DFT results

Ag2GeTe2S (Cmc21), (1 1 0)-oriented surface, GeTeS termination above Ag; r2SCAN+rVV10; surface energy per unit area 0.34 J m-2